DFT results

Task: estimate the transition-state theory with Eckart tunneling on PBE0-D3(BJ)//ωB97X-D3(BJ) result for the metathesis reaction WF6 + SiH2I2 → WF5I + SiH2FI in the gas phase (remark: not checked against measurements).
Answer: log₁₀ of the rate coefficient in cm³ molecule⁻¹ s⁻¹ at 100 °C in the high-pressure limit -32.7, log₁₀ of the rate coefficient in cm³ molecule⁻¹ s⁻¹ at 200 °C in the high-pressure limit -29.0, log₁₀ of the rate coefficient in cm³ molecule⁻¹ s⁻¹ at 300 °C in the high-pressure limit -26.5 and log₁₀ of the rate coefficient in cm³ molecule⁻¹ s⁻¹ at 400 °C in the high-pressure limit -24.8